Calculated properties

Task: estimate the rSCAN result for rocksalt TaC.
Answer: density of states within about 0.2 eV of the Fermi level 0.295 states/eV per atom and mean Fermi velocity 10.20 10⁵ m/s